amorphous In-Zn oxide (In:Zn = 1:2), Zn atom (bonded to 4 O; 3.73 Å from the defect) at interstitial H (charge -1; as H on metal; nearest metals Zn at 1.7 Å, Zn at 1.7 Å, Zn at 2.6 Å, Zn at 2.7 Å and Zn at 2.9 Å) by HSE06 on r2SCAN geometries (remark: such values missed their lab check; a learned potential made the glass; usually not the lowest form at this charge; includes a lasting rearrangement of the glass) => ⁶⁷Zn NMR quadrupolar coupling parameter C_Q -14.0 MHz
amorphous indium gallium zinc oxide with an atomic ratio of In:Ga:Zn = 5:1:3, Zn atom (bonded to 4 O at 1.95 to 2.10 Å), no defects, quench #6 by HSE06 on r2SCAN geometries (remark: such values missed their lab check; a learned potential made the glass) => ⁶⁷Zn NMR quadrupolar coupling parameter C_Q 18.8 MHz
amorphous In-Ga-Zn oxide (In:Ga:Zn = 2:3:1), Zn atom (bonded to 3 O and 1 H; to 4 O without the defect; 1.68 Å from the defect) at an O vacancy holding one H (charge +1; as H on metal; the missing O was bonded to 1 In, 1 Ga and 2 Zn; nearest metals Zn at 1.9 Å, Zn at 2.0 Å, Ga at 2.1 Å, In at 2.4 Å and In at 3.3 Å) by HSE06 on r2SCAN geometries (remark: such values missed their lab check; a learned potential made the glass) => ⁶⁷Zn NMR quadrupolar coupling parameter C_Q 16.6 MHz
a-GaZnO (Ga:Zn = 1:5), Zn atom (with a share of the trapped electrons; neighbours O at 1.94, 2.04 and 2.08 Å; nearest metal Zn at 2.40 Å; 4.01 Å from the defect) at interstitial H (charge -1; as a hydroxyl; nearest metals Zn at 2.3 Å, Zn at 2.3 Å, Ga at 2.4 Å, Zn at 2.4 Å and Zn at 2.6 Å) by HSE06 on r2SCAN geometries (remark: such values missed their lab check; a learned potential made the glass; it may ionize in a larger cell; metals trap two of the electrons, and in HSE06 such forms are almost never as stable as charge +1) => ⁶⁷Zn NMR quadrupolar coupling parameter C_Q -17.6 MHz, asymmetry ηQ of the quadrupole coupling tensor 0.45